Relaxed structures from a DFT study of the N vacancy at the perfect basal screw dislocation in AlN (P63mc)

They can include metastable forms and reference structures, such as a clean host or a free molecule. Learned potentials proposed many of the starting structures, and made any amorphous part.

The defect in the dipole's cell (Al288N287, charge +1), relaxed in r2SCAN:
575
Lattice="16.2484 -14.9327 1.5532 16.1962 14.9327 -1.5536 0 0 12.4276" pbc="T T T"
N 22.733 7.183 -0.672
Al 10.133 7.763 -0.592
Al 20.933 7.773 -0.482
N 20.94 9.666 -0.459
N 20.95 4.703 -0.364
Al 11.946 5.282 -0.378
N 11.93 7.179 -0.432
N 17.334 7.174 -0.362
Al 15.537 7.765 -0.355
N 15.538 9.66 -0.36
Al 11.934 10.241 -0.448
Al 17.331 10.252 -0.357
N 15.549 4.685 -0.268
Al 17.338 5.279 -0.28
N 17.325 12.148 -0.29
Al 15.532 12.736 -0.266
N 11.93 2.192 -0.152
Al 20.917 2.81 -0.186
N 17.34 2.193 -0.086
Al 15.541 2.787 -0.112
N 15.56 -0.297 0.134
Al 17.345 0.294 0.118
N 20.949 -0.307 0.216
Al 11.957 0.291 0.167
N 3.773 2.201 0.181
N 25.489 2.189 0.224
Al 29.068 2.788 0.159
N 17.349 -2.785 0.305
Al 15.555 -2.195 0.276
Al 22.708 0.316 0.312
N 11.962 -2.794 0.362
Al 20.952 -2.207 0.402
N 10.198 -0.305 0.356
Al 10.175 -2.189 0.504
Al 7.443 2.792 0.52
N 10.164 -5.261 0.617
Al 22.759 -4.675 0.639
N 22.75 -2.764 0.62
N 7.44 4.688 0.585
Al 25.499 5.322 0.574
Al 23.875 2.915 0.71
N 26.383 -5.268 0.939
Al 6.536 -4.667 0.925
N 23.7 4.723 0.924
N 9.214 7.174 0.945
Al 23.648 7.774 0.861
N 6.523 -2.772 0.958
Al 26.391 -2.198 1.048
Al 9.226 5.273 0.958
N 20.03 7.176 1.092
Al 12.84 7.765 1.127
N 12.84 9.659 1.112
Al 20.028 10.255 1.112
N 28.176 -2.794 1.195
Al 4.732 -2.197 1.169
N 26.387 -0.301 1.188
N 9.178 2.19 1.242
N 12.853 4.688 1.202
Al 20.031 5.286 1.189
N 14.635 7.175 1.198
Al 18.232 7.768 1.181
N 18.235 9.662 1.188
Al 14.635 10.247 1.193
Al 6.48 0.327 1.302
N 18.25 4.682 1.282
Al 14.643 5.279 1.266
N 14.629 12.144 1.271
Al 18.227 12.739 1.271
N 4.719 -0.301 1.37
N 31.775 -0.299 1.429
Al 28.168 0.279 1.383
N 20.059 2.183 1.436
Al 12.842 2.793 1.386
Al 18.242 2.785 1.446
Al 1.118 0.299 1.456
N 14.632 2.194 1.453
N 14.652 -12.742 1.659
Al 18.241 -12.136 1.694
N 12.873 -0.301 1.737
N 18.255 -0.299 1.7
Al 14.651 0.294 1.668
Al 20.037 0.286 1.726
N 28.146 2.182 1.698
N 18.255 -10.237 1.838
Al 14.668 -9.654 1.844
N 14.657 -2.788 1.845
Al 4.682 2.808 1.777
N 12.873 -10.25 1.9
Al 20.047 -9.641 1.929
N 14.655 -7.759 1.913
Al 18.251 -7.166 1.934
N 18.254 -5.269 1.929
Al 14.657 -4.683 1.92
Al 12.865 -2.196 1.889
Al 18.247 -2.201 1.852
Al 9.221 0.278 1.902
N 6.436 2.179 1.938
Al 26.39 2.798 1.853
N 20.047 -7.745 2.022
Al 12.864 -7.164 1.982
N 12.863 -5.274 1.999
Al 20.048 -4.688 2.005
N 20.041 -2.788 1.955
N 23.658 -0.23 2.043
N 9.237 -2.776 2.102
N 26.38 4.676 2.085
Al 6.505 5.272 2.128
N 9.252 -7.738 2.155
Al 23.669 -7.17 2.243
N 23.674 -5.261 2.217
Al 9.249 -4.672 2.19
Al 23.664 -2.183 2.183
N 22.731 7.157 2.434
N 7.455 -5.264 2.454
Al 25.467 -4.677 2.474
Al 7.455 -2.184 2.5
Al 22.73 5.264 2.517
Al 10.133 7.762 2.512
N 25.445 -2.765 2.56
N 10.159 4.686 2.559
Al 20.937 7.768 2.625
N 20.941 9.661 2.646
N 3.823 -2.784 2.723
N 7.501 -0.291 2.709
Al 25.415 0.284 2.745
N 20.95 4.673 2.744
Al 11.946 5.282 2.728
N 11.93 7.179 2.673
N 17.333 7.174 2.741
N 15.538 9.66 2.745
Al 11.933 10.243 2.657
Al 17.331 10.252 2.749
Al 29.086 -2.202 2.776
Al 10.154 2.799 2.784
N 15.546 4.685 2.836
Al 17.335 5.28 2.823
Al 15.536 7.765 2.75
N 17.325 12.147 2.816
Al 15.533 12.736 2.839
N 29.081 -0.304 2.922
N 2.024 -0.296 2.983
Al 3.806 0.311 2.972
Al 30.867 0.29 2.998
N 11.929 2.192 2.953
N 17.324 2.191 3.009
Al 15.532 2.788 2.989
Al 20.922 2.774 2.981
N 17.34 -12.736 3.223
Al 15.553 -12.145 3.232
N 15.556 -0.299 3.24
Al 17.339 0.293 3.225
N 20.923 -0.319 3.346
Al 11.957 0.291 3.273
N 3.773 2.201 3.288
N 25.295 2.186 3.338
Al 29.056 2.788 3.269
N 15.561 -10.248 3.383
Al 17.354 -9.65 3.399
N 17.347 -2.787 3.411
Al 15.553 -2.197 3.384
N 20.956 -10.226 3.482
Al 11.979 -9.65 3.484
N 11.953 -7.758 3.541
N 17.349 -7.755 3.478
Al 15.556 -7.168 3.469
N 15.556 -5.273 3.474
Al 17.349 -4.685 3.474
N 11.96 -2.796 3.469
Al 20.931 -2.23 3.519
N 10.198 -0.306 3.463
Al 20.957 -7.167 3.594
N 20.962 -5.264 3.579
Al 11.959 -4.686 3.56
Al 10.175 -2.19 3.611
Al 22.695 0.164 3.571
Al 7.443 2.792 3.627
Al 10.162 -7.16 3.704
N 10.161 -5.269 3.729
Al 22.754 -4.677 3.745
N 22.739 -2.761 3.729
N 7.441 4.688 3.692
Al 25.434 5.258 3.688
N 22.752 -7.758 3.77
N 26.384 -5.269 4.04
Al 6.535 -4.668 4.033
N 23.639 4.634 4.047
Al 23.641 7.763 3.967
N 6.523 -2.773 4.064
Al 23.535 2.726 4.093
Al 9.227 5.273 4.065
N 9.216 7.175 4.051
Al 26.388 -2.19 4.157
N 20.029 7.173 4.194
Al 12.84 7.763 4.233
N 12.841 9.657 4.216
Al 20.028 10.252 4.218
N 28.174 -2.792 4.301
Al 4.732 -2.197 4.276
N 26.39 -0.292 4.294
N 9.179 2.19 4.349
N 12.852 4.687 4.308
Al 20.024 5.283 4.298
N 14.636 7.175 4.304
Al 18.231 7.766 4.286
N 18.235 9.66 4.293
Al 14.635 10.247 4.299
Al 6.48 0.328 4.409
N 18.236 4.689 4.387
Al 14.642 5.279 4.372
N 14.632 12.143 4.376
Al 18.228 12.738 4.377
N 4.719 -0.301 4.477
N 31.776 -0.299 4.532
Al 28.164 0.286 4.487
N 19.975 2.181 4.534
Al 12.84 2.793 4.492
Al 18.201 2.793 4.547
Al 1.118 0.298 4.561
N 14.629 2.194 4.559
N 14.643 -12.742 4.766
Al 18.241 -12.136 4.8
N 12.871 -0.302 4.843
N 18.234 -0.307 4.81
Al 14.648 0.293 4.775
Al 20.005 0.293 4.85
N 28.108 2.19 4.791
N 18.255 -10.237 4.945
Al 4.682 2.808 4.884
N 12.869 -10.252 5.01
Al 14.664 -9.655 4.952
Al 20.047 -9.642 5.036
N 14.653 -7.76 5.02
Al 18.249 -7.168 5.041
N 18.25 -5.272 5.037
Al 14.655 -4.685 5.027
N 14.655 -2.791 4.952
Al 12.863 -2.197 4.995
Al 18.24 -2.206 4.963
Al 9.221 0.277 5.008
N 6.436 2.179 5.045
Al 26.324 2.793 4.952
N 20.046 -7.747 5.129
Al 12.861 -7.169 5.089
N 12.862 -5.278 5.106
Al 20.045 -4.694 5.119
N 20.033 -2.796 5.072
N 9.236 -2.777 5.209
N 23.714 -0.341 5.153
N 26.36 4.672 5.192
Al 6.506 5.27 5.235
N 9.233 -7.776 5.262
Al 23.669 -7.171 5.349
N 23.675 -5.262 5.322
Al 9.246 -4.674 5.297
Al 23.679 -2.234 5.316
N 22.73 7.155 5.544
N 7.453 -5.271 5.559
Al 25.475 -4.691 5.583
Al 7.454 -2.184 5.607
Al 22.722 5.256 5.628
Al 10.135 7.758 5.622
N 25.465 -2.788 5.672
N 10.159 4.685 5.666
Al 20.935 7.762 5.731
N 3.823 -2.786 5.829
N 7.5 -0.292 5.816
Al 11.946 5.281 5.835
N 11.933 7.177 5.78
N 17.332 7.176 5.849
N 20.94 9.658 5.753
Al 11.939 10.237 5.765
Al 29.088 -2.201 5.88
Al 25.444 0.258 5.879
N 22.632 2.138 5.867
Al 10.154 2.799 5.891
N 15.542 4.686 5.943
N 20.931 4.687 5.85
Al 17.33 5.283 5.932
Al 15.536 7.765 5.857
N 15.538 9.66 5.852
Al 17.331 10.251 5.856
N 17.327 12.147 5.922
Al 15.534 12.735 5.944
N 29.087 -0.302 6.021
Al 20.888 2.791 6.036
N 2.025 -0.297 6.088
Al 3.807 0.31 6.079
Al 30.871 0.291 6.101
N 11.929 2.192 6.061
N 17.31 2.192 6.121
Al 15.523 2.789 6.099
N 17.339 -12.736 6.328
Al 15.552 -12.144 6.335
N 15.549 -0.301 6.349
Al 17.33 0.293 6.335
N 20.935 -0.32 6.439
Al 11.956 0.291 6.38
N 3.773 2.201 6.394
Al 29.048 2.788 6.362
N 15.56 -10.248 6.488
Al 17.353 -9.65 6.506
N 17.343 -2.79 6.522
Al 15.55 -2.198 6.492
N 25.392 2.17 6.504
N 20.956 -10.226 6.589
Al 11.959 -9.656 6.586
N 11.947 -7.761 6.646
N 17.349 -7.755 6.586
Al 15.554 -7.169 6.575
N 15.554 -5.275 6.581
Al 17.348 -4.686 6.583
N 11.959 -2.798 6.576
Al 20.945 -2.218 6.626
N 10.197 -0.306 6.569
Al 22.695 0.299 6.558
Al 20.956 -7.172 6.702
N 20.96 -5.273 6.687
Al 11.956 -4.689 6.665
Al 10.174 -2.19 6.717
Al 7.443 2.791 6.734
Al 10.153 -7.171 6.801
N 10.158 -5.275 6.831
N 22.738 -2.792 6.844
N 7.441 4.688 6.799
Al 25.447 5.276 6.798
N 22.753 -7.76 6.877
Al 22.753 -4.692 6.859
Al 6.535 -4.671 7.139
Al 23.643 7.764 7.072
N 26.388 -5.276 7.151
N 6.523 -2.775 7.171
Al 23.674 2.786 7.224
N 23.664 4.676 7.169
Al 9.227 5.271 7.173
N 9.217 7.171 7.16
Al 26.403 -2.211 7.268
N 20.027 7.178 7.304
Al 12.841 7.761 7.341
N 12.844 9.655 7.326
Al 20.028 10.252 7.324
N 28.188 -2.802 7.408
Al 4.732 -2.198 7.383
N 26.423 -0.321 7.406
N 12.851 4.687 7.417
Al 20.021 5.288 7.402
N 14.637 7.175 7.412
Al 18.23 7.768 7.394
N 18.234 9.662 7.401
Al 14.638 10.245 7.407
Al 6.48 0.327 7.516
N 9.179 2.19 7.456
N 18.234 4.69 7.494
Al 14.642 5.279 7.481
N 14.637 12.141 7.483
Al 18.227 12.737 7.484
N 4.719 -0.302 7.584
N 31.779 -0.299 7.637
Al 28.186 0.28 7.595
N 19.986 2.187 7.624
Al 12.839 2.793 7.602
Al 18.208 2.792 7.649
Al 1.121 0.298 7.666
N 14.627 2.194 7.671
N 14.64 -12.741 7.865
Al 18.241 -12.136 7.905
N 18.24 -0.304 7.912
Al 14.646 0.293 7.884
Al 20.018 0.296 7.939
N 28.152 2.182 7.906
N 12.869 -0.302 7.951
Al 4.682 2.807 7.991
N 12.864 -10.251 8.109
N 18.255 -10.238 8.051
Al 14.66 -9.655 8.055
Al 20.047 -9.643 8.144
N 14.651 -7.76 8.126
Al 18.25 -7.167 8.148
N 18.252 -5.271 8.144
Al 14.654 -4.685 8.134
N 14.654 -2.79 8.06
Al 12.862 -2.197 8.102
Al 18.244 -2.203 8.068
Al 9.221 0.277 8.115
Al 26.387 2.795 8.05
N 20.046 -7.749 8.238
Al 12.859 -7.168 8.192
N 12.861 -5.277 8.211
Al 20.047 -4.69 8.224
N 20.037 -2.792 8.177
N 23.725 -0.311 8.211
N 6.436 2.178 8.152
N 9.236 -2.777 8.315
N 26.38 4.679 8.299
Al 6.505 5.27 8.343
N 9.24 -7.762 8.372
N 23.678 -5.272 8.432
Al 9.247 -4.675 8.401
Al 23.679 -2.21 8.402
Al 23.671 -7.176 8.458
N 7.453 -5.269 8.665
Al 25.473 -4.692 8.69
Al 7.454 -2.185 8.712
Al 22.726 5.276 8.729
N 22.73 7.169 8.654
Al 10.135 7.758 8.729
N 25.463 -2.789 8.777
N 10.159 4.685 8.774
Al 20.934 7.769 8.839
N 3.823 -2.786 8.936
N 7.501 -0.292 8.923
N 22.649 2.152 8.931
Al 11.947 5.281 8.943
N 11.933 7.177 8.889
N 20.94 9.663 8.861
Al 11.938 10.236 8.872
Al 29.095 -2.206 8.988
Al 25.455 0.26 8.955
Al 10.154 2.798 9
N 20.938 4.697 8.956
Al 17.332 5.282 9.04
N 17.332 7.176 8.958
Al 15.536 7.765 8.965
N 15.538 9.659 8.961
Al 17.331 10.252 8.964
N 17.326 12.147 9.031
N 29.101 -0.309 9.131
Al 20.901 2.8 9.123
N 15.544 4.686 9.051
Al 15.534 12.735 9.054
N 2.024 -0.297 9.196
Al 3.806 0.31 9.186
Al 30.881 0.29 9.209
N 11.93 2.192 9.17
N 17.32 2.193 9.23
Al 15.53 2.789 9.207
N 17.341 -12.736 9.432
Al 15.554 -12.144 9.436
Al 17.337 0.294 9.439
N 15.554 -0.299 9.455
N 20.944 -0.31 9.537
Al 11.957 0.291 9.488
N 3.772 2.2 9.501
Al 29.078 2.791 9.468
N 15.561 -10.247 9.592
Al 17.353 -9.65 9.611
N 17.346 -2.787 9.628
Al 15.553 -2.197 9.597
Al 22.705 0.305 9.619
N 25.418 2.185 9.591
N 20.956 -10.227 9.697
Al 11.972 -9.648 9.692
N 17.349 -7.755 9.692
Al 15.555 -7.167 9.68
N 15.556 -5.273 9.687
Al 17.349 -4.683 9.688
N 11.96 -2.796 9.683
Al 20.951 -2.21 9.727
N 10.198 -0.305 9.676
N 11.953 -7.755 9.754
Al 20.958 -7.169 9.808
N 20.964 -5.269 9.793
Al 11.959 -4.686 9.772
Al 10.175 -2.19 9.824
Al 7.443 2.791 9.841
Al 10.16 -7.16 9.906
N 10.161 -5.267 9.938
N 22.746 -2.777 9.942
N 7.441 4.687 9.907
Al 25.463 5.292 9.896
N 22.753 -7.762 9.986
Al 22.757 -4.681 9.961
Al 6.535 -4.668 10.244
Al 23.648 7.779 10.176
N 26.388 -5.274 10.259
N 6.523 -2.772 10.277
Al 23.709 2.804 10.251
N 23.675 4.684 10.27
Al 9.227 5.272 10.28
N 9.216 7.174 10.267
Al 26.404 -2.208 10.367
N 20.028 7.181 10.412
Al 12.841 7.763 10.449
N 12.841 9.657 10.435
Al 20.027 10.254 10.432
N 28.188 -2.802 10.514
Al 4.732 -2.197 10.489
N 26.429 -0.315 10.497
N 12.853 4.687 10.525
Al 20.025 5.29 10.508
N 14.637 7.174 10.521
Al 18.231 7.769 10.502
N 18.234 9.662 10.509
Al 14.636 10.246 10.515
Al 6.48 0.327 10.623
N 9.178 2.19 10.564
N 18.24 4.689 10.602
Al 14.644 5.278 10.59
N 14.632 12.143 10.592
Al 18.227 12.738 10.592
N 4.719 -0.301 10.691
N 31.777 -0.299 10.749
Al 28.194 0.281 10.695
N 20.012 2.196 10.734
Al 12.843 2.792 10.71
Al 1.12 0.299 10.776
N 14.634 2.195 10.78
Al 18.224 2.791 10.756
N 14.659 -12.742 10.974
Al 18.24 -12.136 11.012
N 18.25 -0.3 11.017
Al 14.651 0.294 10.991
Al 20.03 0.301 11.041
N 28.175 2.184 11.004
N 12.873 -0.3 11.058
Al 4.681 2.808 11.098
Al 26.428 2.813 11.125
N 12.876 -10.247 11.216
N 18.254 -10.237 11.158
Al 14.669 -9.652 11.162
Al 20.047 -9.642 11.25
N 14.656 -7.757 11.233
N 18.254 -5.269 11.25
Al 14.657 -4.683 11.24
N 14.657 -2.788 11.167
Al 12.864 -2.195 11.209
Al 18.249 -2.2 11.172
Al 9.221 0.277 11.223
N 20.047 -7.747 11.344
Al 12.865 -7.163 11.298
Al 18.251 -7.165 11.254
N 12.863 -5.273 11.318
Al 20.049 -4.686 11.328
N 20.043 -2.788 11.279
N 23.729 -0.293 11.324
N 6.435 2.179 11.259
N 9.237 -2.773 11.421
N 26.393 4.694 11.397
Al 6.505 5.271 11.449
N 9.244 -7.751 11.477
N 23.677 -5.264 11.538
Al 9.249 -4.668 11.507
Al 23.681 -2.196 11.501
Al 23.67 -7.171 11.564
N 7.456 -5.26 11.773
Al 25.473 -4.685 11.794
Al 7.454 -2.184 11.82
Al 22.726 5.303 11.818
N 25.463 -2.78 11.879
N 10.159 4.685 11.88
N 3.822 -2.784 12.043
N 7.5 -0.291 12.03
Al 25.468 0.261 12.036
Al 29.089 -2.204 12.096
N 22.661 2.158 12.077
Al 10.154 2.799 12.106
N 29.086 -0.306 12.245
N 2.024 -0.296 12.304
Al 3.806 0.311 12.293
Al 30.872 0.29 12.32
N 17.342 -12.736 12.542
Al 15.557 -12.145 12.55
N 15.562 -10.247 12.702
Al 17.355 -9.649 12.719
N 20.956 -10.226 12.803
Al 11.987 -9.641 12.797
N 17.35 -7.754 12.799
Al 15.557 -7.166 12.789
N 15.557 -5.272 12.795
Al 17.35 -4.682 12.794
N 11.958 -7.75 12.86
Al 20.959 -7.166 12.914
N 20.966 -5.264 12.898
Al 11.962 -4.683 12.879
Al 10.168 -7.15 13.01
N 22.753 -7.759 13.092
